DFT results

At the DD-r²SCAN level, Pt on a lattice site adjacent to S on a lattice site in diamond cubic silicon (total magnetic moment 1 μB for q = -1 and 0 μB for q = -2, metastable configuration at q = -1) (remark: it has rearranged away from the named sites; one charge is never the lowest (negative U); such values missed their lab check) shows a classical (Franck-Condon) emission energy for radiative electron capture at charge -1 of 0.61 eV and a vertical optical ionization energy, hole to the valence band, initial charge state -1 of 0.54 eV.

According to HSE, a Cu-for-Ga substitution in cubic gallium phosphide (net magnetization 2 μB (q = 0), 1 μB (q = -1)) (remark: such energies were too low in their lab check) has a classical (Franck-Condon) emission energy for radiative electron capture at charge 0 of 1.82 eV, a vertical optical ionization energy, electron to the conduction band, initial charge state -1 of 2.04 eV, a vertical photoluminescence energy for hole capture at charge -1 of 0.22 eV and a vertical optical ionization energy, hole to the valence band, initial charge state 0 of 0.44 eV.

According to DD-r²SCAN, an Al-for-Ge substitution in α-quartz germanium dioxide [P3121] (total magnetic moment 2 μB for q = +1 and 1 μB for q = 0, metastable configuration at q = 0) (remark: such values missed their lab check) has a classical (Franck-Condon) emission energy for radiative electron capture at charge +1 of 4.28 eV, a vertical optical ionization energy, electron to the conduction band, initial charge state 0 of 7.32 eV, a vertical photoluminescence energy for hole capture at charge 0 of 0.51 eV and a vertical optical ionization energy, hole to the valence band, initial charge state +1 of 3.54 eV.

At the r²SCAN level, a F-for-C substitution adjacent to an interstitial F atom in 4H-silicon carbide [P63mc] (at the k site of C, total magnetic moment 1 μ_B for q = +1 and 0 μ_B for q = 0) (remark: such energies were too low in their lab check) shows a classical (Franck-Condon) emission energy for radiative electron capture at charge +1 of 0.21 eV, a vertical optical ionization energy, electron to the conduction band, initial charge state 0 of 0.49 eV, a vertical photoluminescence energy for hole capture at charge 0 of 2.12 eV and a vertical optical ionization energy, hole to the valence band, initial charge state +1 of 2.39 eV.

At the HISS level, a Hg-for-Ti substitution in rutile titanium dioxide (net magnetization 0 μB (q = +2), 1 μB (q = +1)) (remark: one charge is never the lowest (negative U); depends on the cell's size; the host also self-traps holes; such values missed their lab check) shows a vertical photoluminescence energy for hole capture at charge +1 of 0.22 eV and a vertical optical ionization energy, hole to the valence band, initial charge state +2 of 2.52 eV.

According to HSE, a Re-for-Ga substitution in β-gallium oxide (on Ga bonded to 6 O at 2.00 Å on average, magnetization 1 μB per cell at charge +3 and 2 μB per cell at charge +2) (remark: such energies were too low in their lab check) has a classical (Franck-Condon) emission energy for radiative electron capture at charge +3 of 2.08 eV and a vertical optical ionization energy, electron to the conduction band, initial charge state +2 of 4.08 eV.

At the HSE level, an interstitial N atom in ordered Hf0.5Zr0.5O2 [Pc] (net magnetization 1 μB (q = 0), 0 μB (q = -1)) (remark: the host also self-traps holes; such energies were too low in their lab check) shows a vertical photoluminescence energy for hole capture at charge -1 of 0.91 eV and a vertical optical ionization energy, hole to the valence band, initial charge state 0 of 4.34 eV.

At the DD-r²SCAN level, a C-for-O substitution adjacent to a Sn-for-Hf substitution in monoclinic hafnium oxide (O site with 3 Hf ligands, mean bond length 2.08 Å, net spin moment 0 μB when the charge is +2 and 1 μB when it is +1, metastable geometry at charge +1) (remark: it has rearranged away from the named sites; one charge is never the lowest (negative U); the host also self-traps holes; such values missed their lab check) shows a vertical photoluminescence energy for hole capture at charge +1 of 3.88 eV and a vertical optical ionization energy, hole to the valence band, initial charge state +2 of 6.15 eV.